Computed values

hcp Hf (32$\bar{5}$1) twin boundary by DFT (r2SCAN) -> shortest Hf-Hf distance 2.80 Å
the Σ9 (114)[1-10] symmetric tilt grain boundary in rock-salt HfN by DFT (r2SCAN) -> shortest Hf-Hf distance 3.06 Å, shortest Hf-N distance 2.02 Å, shortest N-N distance 2.85 Å